DFT results

According to DFT (r2SCAN), ordered ZnTe₀.₂Se₀.₈ in #160 has a hull distance of 20 meV per atom, a cohesion energy of 2.75 eV per atom, a mass density of 5.36 g/cm3 and an E_form (SOC) of -0.771 eV per atom. According to DFT (r2SCAN), a (010)-oriented surface of Rb₂Pt₃US₆ in #69 (terminated by a half layer of Rb over Rb) has a local moment on the uranium atoms nearest the surface of 1.84 μB. According to r2SCAN+rVV10 with HSE06 band edges, Al on Zn's site in ZnAl2Te4 in I-4 has a (−/+) transition level above the valence band of 2.13 eV and a (−/+) transition level below the conduction band of 0.31 eV. At the DFT (r2SCAN) level, a (001)-oriented surface of Ti₂NbP in #63 (terminated by a half layer of Ti over Ti) shows a vacuum work function of 3.5 eV. At the DFT (r2SCAN) level, a neutral vacancy on the antimony sublattice in SrCu₂Sb₂ in #129 (site 2b at 0.75 0.25 0.5, Sb-rich) shows a formation enthalpy of 0.5 eV. According to r2SCAN with HSE06 band edges, interstitial arsenic in zircon-type YAsO₄ in #141 has an unpaired-spin count for q = +5 of 0.00, an unpaired-spin count for q = +3 of 0.00, an unpaired-spin count for q = +2 of 1, an unpaired-spin count for q = +1 of 0.00, an unpaired-spin count for q = 0 of 1 and an unpaired-spin count for q = -1 of 0.00. At the DFT (r2SCAN) level, the (20-1) surface of Ni2CoSe4 in C2/m (ending in Se over Ni) shows a mean tensile surface stress (τ11 + τ22)/2 of 2.0 N/m. According to r2SCAN with HSE06 band edges, antisite tellurium on the palladium sublattice in BaPdTeO₆ in #149 (in equilibrium with the phases into which the crystal would decompose) (remark: further charges may be stable) has a midgap formation energy of -0.14 eV. At the DFT (r2SCAN) level, a (001)-oriented surface of TiAuGa₂ in #123 (terminated by TiAu over 2 Ga) shows a vacuum work function of 4.3 eV. According to r2SCAN with HSE06 band edges, antisite sulfur on the arsenic sublattice in Ga₅As₃S₃ in #25 (site 1c at 0.5 0 0.26, in the growth that favours it most) has an energy of formation for net charge +1 with the electron chemical potential at the VBM of -0.33 eV, an energy of formation for net charge 0 with the electron chemical potential at the VBM of 1.36 eV and an energy of formation for net charge -1 with the electron chemical potential at the VBM of 3.11 eV. According to r2SCAN with HSE06 band edges, F on Se's site in CdBe2Se3 in Fdd2 (site 16b at 0.03 0.42 0.62, in the growth that favours it most) (remark: further charges may be stable) has a midgap formation energy of 1.87 eV. At the r2SCAN with HSE06 band edges level, an arsenic-on-phosphorus substitution in HgP₂ in #33 (site 4a at 0.01 0.73 0.15, in the growth that favours it most) (remark: further charges may be stable) shows a midgap formation energy of 0.18 eV. According to PBE0, Ca on Hf's site next to Ca on Hf's site in monoclinic HfO2 in P21/c (remark: the host may rearrange around Ca_Hf–Ca_Hf(-1); the host may rearrange around Ca_Hf–Ca_Hf(-2)) has a (2−/−) double acceptor level above the valence band of 1.48 eV. According to hybrid DFT (HSE06), a (110)-oriented surface of VWO₄ in #109 (terminated by 2 O over VW, from the bulk band edges) has an E_vac − E_VBM of 5.7 eV. According to hybrid DFT (HSE06), a (001)-oriented surface of Ge₇Si₂₅ in #1 (terminated by 4 Si over 4 Si, 4 Si and Ge₂Si₂, from the bulk band edges) has an E_vac − E_VBM of 5.4 eV. At the r2SCAN with HSE06 band edges level, antisite magnesium on the copper sublattice in CuMg₂InS₄ in #121 (in the growth that favours it most) (remark: further charges may be stable) shows an energy of formation for net charge +1 with the electron chemical potential at the VBM of -1.22 eV and an energy of formation for net charge -1 with the electron chemical potential at the VBM of 4.04 eV.